First-principles data

* CaCu₄P₂ (P2₁/c), (111)-oriented surface: r2SCAN surface energy 0.94 J/m2
* ScAsTe (P4/nmm), (001)-oriented surface: r2SCAN surface energy 0.16 J/m2